{"compound": "InAu2AsSe4", "space_group": "I-4", "method": "r2SCAN meta-GGA", "remark": "doubtful", "hole mass (harmonic mean over directions) [m_e]": 1.414}
{"compound": "Pb2SnHf3O9 (lead tin hafnium oxide)", "space_group": "Cmmm", "method": "r2SCAN meta-GGA", "hole mass (harmonic mean over directions) [m_e]": 0.567}
{"compound": "ScZrTaO6", "space_group": "P42nm", "system": "+2.25% shear strain between [001] and [110]", "method": "DFT (PBEsol)", "hole mass (harmonic mean over directions) [m_e]": 2.039, "energy relative to the unstrained cell [meV/atom]": 1.659, "shear stress [GPa]": 2.106}
{"compound": "CsICl6", "space_group": "R-3", "method": "MS1", "hole mass (harmonic mean over directions) [m_e]": 2.201}
{"compound": "Be7CdS5Se3", "space_group": "P3m1", "method": "DFT (PBEsol)", "hole mass (harmonic mean over directions) [m_e]": 0.664}
{"compound": "CdK2SiTe4", "space_group": "I-42m", "method": "DFT (PBEsol)", "remark": "doubtful", "hole mass (harmonic mean over directions) [m_e]": 0.649}
{"compound": "face-centered cubic Xe", "method": "rVV10", "remark": "doubtful", "hole mass (harmonic mean over directions) [m_e]": 1.111}
{"compound": "C16H8Br2P2O2", "space_group": "P2_1/c", "method": "rVV10", "remark": "doubtful: the cells may differ in a second way, such as a distortion that only some of them made, so their differences needn't come from the stated change", "hole mass (harmonic mean over directions) [m_e]": 0.896, "shear modulus (Hill average) [GPa]": 7.53, "Young's modulus (Hill average) [GPa]": 19.50}
{"compound": "C27H22N2O", "space_group": "P-1", "method": "DFT-LDA", "hole mass (harmonic mean over directions) [m_e]": 2.548}
{"compound": "HgPbBaO2Cl2", "space_group": "Cm", "method": "DFT-LDA", "hole mass (harmonic mean over directions) [m_e]": 2.330}
{"compound": "C26H16O2", "space_group": "P21/c", "system": "at 1.5 GPa", "method": "r²SCAN+D3(BJ)", "hole mass (harmonic mean over directions) [m_e]": 1.517}
{"compound": "C6H8N2O2Se", "space_group": "P2_1/c", "method": "r²SCAN+D3(BJ)", "remark": "doubtful", "hole mass (harmonic mean over directions) [m_e]": 4.399}
{"compound": "C8H10N2", "space_group": "P2_1/c", "method": "rVV10", "hole mass (harmonic mean over directions) [m_e]": 1.664}
{"compound": "BeBr2", "space_group": "Ibam", "method": "r2SCAN meta-GGA", "hole mass (harmonic mean over directions) [m_e]": 2.426}
{"compound": "TeO3", "space_group": "R-3c", "system": "-0.8% uniaxial strain along [0001]", "method": "r2SCAN meta-GGA", "hole mass (harmonic mean over directions) [m_e]": 3.080, "energy relative to the unstrained cell [meV/atom]": 0.500, "uniaxial stress, positive in tension [GPa]": -1.717}
{"compound": "La2AlLuO6 (lanthanum aluminum lutetium oxide)", "space_group": "Pm", "method": "WC", "remark": "doubtful", "hole mass (harmonic mean over directions) [m_e]": 1.957}
{"compound": "CuAlSe2 (copper aluminum selenide)", "space_group": "P4_2/m", "method": "DFT (PBEsol)", "hole mass (harmonic mean over directions) [m_e]": 0.795, "shear modulus (Hill average) [GPa]": 6.32, "Young's modulus (Hill average) [GPa]": 16.45, "elastic constant C11 [GPa]": 19.90, "elastic constant C12 [GPa]": 12.01}
{"compound": "LiScRhSb (lithium scandium rhodium antimonide)", "space_group": "F-43m", "method": "DFT-LDA", "hole mass (harmonic mean over directions) [m_e]": 0.371}
{"compound": "MgAlInGeO6", "space_group": "R3", "system": "on the lattice of MgAlInSnO6", "method": "r2SCAN meta-GGA", "hole mass (harmonic mean over directions) [m_e]": 2.083}
{"compound": "CsLuCdSe3 (cesium lutetium cadmium selenide)", "space_group": "Cmcm", "method": "optB88-vdW", "hole mass (harmonic mean over directions) [m_e]": 0.454}
{"compound": "RbCl2 (rubidium chloride)", "space_group": "I4/mmm", "system": "under biaxial strain of +3% in the (110) plane", "method": "DFT (PBEsol)", "remark": "doubtful: two programs disagree under PBEsol", "hole mass (harmonic mean over directions) [m_e]": 2.319}
{"compound": "Cs2ScI5 (cesium scandium iodide)", "space_group": "P4/mmm", "method": "HSE12s", "remark": "doubtful", "hole mass (harmonic mean over directions) [m_e]": 0.920}
{"compound": "CaPdO3 (calcium palladium oxide)", "space_group": "P6_3/mmc", "system": "under 12 GPa pressure", "method": "DFT (PBEsol)", "hole mass (harmonic mean over directions) [m_e]": 1.835}
{"compound": "NaRhS2 (sodium rhodium sulfide)", "space_group": "R-3m", "method": "r2SCAN meta-GGA", "hole mass (harmonic mean over directions) [m_e]": 1.394}